Simulation summary

monoclinic HfO2 (P21/c), Ba on Hf's site next to Sn on Hf's site, charge -2, atom: Sn with 6 O at 1.95 to 2.17 Å, part of the defect by PBEsol ΔSCF on r2SCAN geometries (remark: such values missed their lab check, which had only other elements) → Sn 3d core-level binding energy shift relative to substitutional Sn on the Hf site in charge state 0 -0.46 eV
tetragonal OSn, nitrogen-hydrogen pair (N_O–H_i), charge 0, atom: Sn with 1 N at 2.18 Å and 3 O at 2.18 to 2.28 Å, 2.2 Å from the defect by PBEsol ΔSCF on r2SCAN geometries (remark: such values missed their lab check, which had only other elements) → Sn 3d core-electron binding energy shift (ΔCEBE) relative to the pristine lattice -0.24 eV
C (Fd-3m, no. 227), oxygen-tin pair (O_C–Sn_C), charge +2, atom: Sn with 6 C at 1.87 to 2.57 Å and 1 O at 1.93 Å, part of the defect by PBEsol ΔSCF on r2SCAN geometries (remark: such values missed their lab check, which had only other elements; one k-point can split like atoms by about 0.3 eV) → Sn 3d core-level binding energy shift relative to substitutional Sn on the C site in charge state 0 2.71 eV
diamond cubic Si, platinum-tin pair (Pt_Si–Sn_Si), charge 0, atom: Sn with 3 Si at 2.56 Å and 1 Pt at 2.58 Å, part of the defect by HSE06 ΔSCF on r2SCAN geometries (remark: such values missed their lab check, which had only other elements; the ground state's spin is unsure; one k-point can split like atoms by about 0.3 eV) → Sn 3d core-level binding energy shift relative to substitutional Sn on the Si site in charge state 0 0.32 eV